DFT results

bare (0001) surface of β-Si3N4 in a reconstructed form, one impact of a neutral 5 eV H atom, incident along the normal, aimed at a point 0.1 Å from the highest Si atom, on a line that passes 0.10 Å from Si 0.6 Å below the top and 1.66 Å from N at the top, slab at 0 K, at the moment of the greatest force on the projectile; r²SCAN (remark: not checked against measurements; one trajectory, not a mean); potential energy (relative to the slab at rest and the projectile far away): 4.85 eV